First-principles data

Task: estimate the r²SCAN+rVV10 result for NdPt2 (110)/ZnSnO3 (11-20).
Answer: shortest interatomic distance across the interface 2.26 Å and interface dipole potential step ΔV -1.57 eV

Task: estimate the r2SCAN result for a Lu/InGaP2 (110) Schottky contact.
Answer: interfacial energy γ -3.45 J/m^2